Formula	Symmetry	Case	Method	Work function [eV]
WNbGe2Si2	Cm	(010) facet, slab thickness = 4.9 Å	DFT (PBEsol)	4.75